Ta₈CrCo₁₅ [R3̄m] was studied in MGGAC (remark: doubtful), where its maximum atom-resolved spin moment equals 1.536 Bohr magnetons.